Calculated properties

Formula, Space group, Method, Result
CaPu₂B₁₀O₁₉, "C2, no. 5", r2SCAN+U, magnetization 0.36 T
CuGaCrO₄, "P4₁22, no. 91", r2SCAN+U, first-neighbor distance r(Ga–O) 1.84 angstrom; first-neighbor distance r(Cr–O) 1.94 angstrom; first-neighbor distance r(Cu–O) 1.98 angstrom
NdPdCd₂, "Cmcm, no. 63", r²SCAN, DOS at E_F 0.40 per eV per atom
Tl₅ScS₄, "C2/m, no. 12", r2SCAN+rVV10, electron effective mass m* 0.39 m_0
Co4NiRhIr2, P4/mmm, r²SCAN, 400–700 nm absorption cross section per volume of a sphere in water in the small-particle limit 11 μm²/μm³; 700–1350 nm absorption cross section per volume of a sphere in water in the small-particle limit 3.3 μm²/μm³
Co3PdPt4, Cmmm, r²SCAN, elastic constant C11 296 GPa; elastic constant C12 166 GPa; elastic constant C13 172 GPa; elastic constant C22 294 GPa; elastic constant C23 179 GPa; elastic constant C33 304 GPa
Rb₃VS₃, "P2₁/c, no. 14", r2SCAN+rVV10, mean net atomic charge of Rb from Bader analysis 0.80 e; mean net atomic charge of V from Bader analysis 1.44 e; mean net atomic charge of S from Bader analysis -1.28 e
InZr4S8, F-43m, HSE, calculated electronic band gap 0.00 eV
Mg₅Ru, "C2/m, no. 12", r²SCAN, wavelength of the dip in reflectivity 630 nm; dip reflectivity R_dip 53 %
LaY₃, "P6̄m2, no. 187", r²SCAN, optical reflectivity R at 450 nm 58 %; optical reflectivity R at 550 nm 60 %; optical reflectivity R at 633 nm 60 %; optical reflectivity R at 650 nm 59 %
Ag7Zn5In, Imm2, r²SCAN, EFG V_zz (In) 4.96 ×10²¹ V/m²; η of the EFG at In 0.55; magnitude of the In quadrupole coupling constant 92.6 MHz; highest nuclear quadrupole resonance frequency of indium 15.0 MHz
SrCa₁₂Zn₆, "Im3̄, no. 204", r²SCAN, optical reflectivity R at 450 nm 71 %; optical reflectivity R at 550 nm 70 %; optical reflectivity R at 633 nm 74 %; optical reflectivity R at 650 nm 75 %
Pd₅AuAl₆, "Cmmm, no. 65", r²SCAN, total DOS at the Fermi energy calculated with SOC 0.27 per eV per atom
Sr₄MnSnO₈, "P4/mmm, no. 123", HSE, calculated electronic band gap 1.91 eV
SrLaPd4, F-43m, r²SCAN, ΔH_f -0.74 eV atom⁻¹
V₃O₄F₂, "Pc, no. 7", r2SCAN+U shifted to the HSE06 gap, refractive index at 589 nm for light polarized at 21° to a 3.27; RI at 589 nm (47° from the c axis) 3.37; b-axis refractive index at 589 nm 3.56
Cs₂RuF₆, "I4/mmm, no. 139", r²SCAN, ΔH_f -2.61 eV atom⁻¹
NaCdAlF₆, "Pnma, no. 62", r²SCAN, Pugh ratio (K/G) 2.29; speed of sound (longitudinal) 5.01 km/s; sound velocity v_T (shear mode) 2.63 km/s; mean sound velocity v_m 2.94 km/s; Debye temperature θ_D 378 K; lower limit of lattice thermal conductivity 1.1 W m-1 K-1
W2Rh3Ir3, Amm2, r²SCAN, nearest-neighbour Ir–Ir distance 2.69 angstrom; first-neighbor distance r(W–Rh) 2.69 angstrom
Ba3HfZr2O9, P-3m1, r²SCAN, valence-band separation E_v1 − E_v2 0.00 eV
Cr₂SeSBr₂, "Pmm2, no. 25", r2SCAN+rVV10, atomic volume 22.9 Å³ per atom
RbBa₂Nb₃O₁₀, "P4/mmm, no. 123", r²SCAN, first-neighbor distance r(Nb–O) 1.75 angstrom; first-neighbor distance r(Ba–O) 2.77 angstrom; first-neighbor distance r(Rb–O) 3.16 angstrom
C₁₃H₁₀FNO, "P1̄, no. 2", r2SCAN+rVV10, 2p-projected electron count per C site in the occupied bands 2.8; centroid of the occupied C 2p PDOS (E_VBM = 0) -4.85 eV; 1s-projected electron count per H site in the occupied bands 0.7; centroid of the occupied H 1s PDOS (E_VBM = 0) -6.01 eV; 2p-projected electron count per O site in the occupied bands 4.7; centroid of the occupied O 2p PDOS (E_VBM = 0) -3.12 eV
CrSiF₆·4H₂O, "P2₁/c, no. 14", r2SCAN+U+rVV10, opposite-spin valence band edge below the VBM 4.05 eV; spin splitting between the conduction band edges 0.44 eV
Fe2Pd3Pt2, Cmmm, r²SCAN, product of resistivity and electron mean free path along the least favourable axis 75.4 ×10⁻¹⁶ Ω m²
CaMgGa, "Pmmn, no. 59", r²SCAN, colour parameter L* 87; colour parameter a* -4; CIE b* 10; C*_ab 11
Y₂GeSi₂, "Immm, no. 71", r²SCAN, ΔH_f -0.74 eV atom⁻¹
FeAl₂B₂, "P4/mbm, no. 127", r²SCAN, max. atomic-sphere spin moment m_s 0.73 μ_B; average spin splitting within 1 eV below the valence band maximum 0.040 eV; average spin splitting in the lowest 1 eV of unoccupied states 0.016 eV; max. current spin polarization P_max 0.0 %; energy difference E_non-AM − E_AM between the most stable non-altermagnetic and altermagnetic orders 2.4 meV per magnetic atom
Lu₃Cu₄Ge₄, "Immm, no. 71", r²SCAN, calculated electronic band gap 0.00 eV
SrCaY₄S₈, "R3m, no. 160", r2SCAN+rVV10, mean net atomic charge of Sr from Bader analysis 1.52 e; mean net atomic charge of Ca from Bader analysis 1.54 e; mean net atomic charge of Y from Bader analysis 2.05 e; mean net atomic charge of S from Bader analysis -1.41 e
MgZrSb₂, "Imm2, no. 44", r2SCAN+rVV10, unscreened Drude plasma energy 2.33 eV; lowest unscreened intraband plasma energy over electric-field directions 2.00 eV; lowest-energy plasmon 15.47 eV; total solar absorptance of an opaque surface 51 %; VLT (10 nm film) 26 %; hyperbolic spectral bandwidth Δ(ħω) 0.00 eV
Sr₂Ir₃AuGa₄, "P4̄m2, no. 115", r²SCAN, "ε″ (interband, 3 eV) 10; ε″ (interband, 5 eV) 4.4"